First-principles data

Ir(cyclo[C(CH2)CHCHCHCH])(chd) adsorbed on Ir(211), chd: 1,3-cyclohexadiene / rev-vdW-DF2 (remark: a pose with a barely broken bond is lower; some starts fell apart, so it may be short-lived) / shortest Ir(adsorbate)–Ir(surface) bond length 2.60 Å / shortest C-Ir distance (adsorbate C, surface Ir) 2.13 Å / longest Ir–C bond in the adsorbed species 2.17 Å / longest C–C bond in the adsorbed species 1.54 Å